Formula; Symmetry; System; Functional; Result
WMoS4; P-6m2; -; r²SCAN+D3(BJ); volume 18 Å³ per atom
Pb2NiF6; P-3; -; SCAN0; magnetic moment 0.2 μB per atom
ScZrRhCu; F-43m; +2.25% biaxial strain in the (001) plane; DFT (PBEsol); lowest optical phonon at the zone centre (negative if imaginary) 78.43 cm⁻¹
Pd5AgS; P4/mmm; on the lattice of Pd5AgSe; HISS; computed band gap 0.0 eV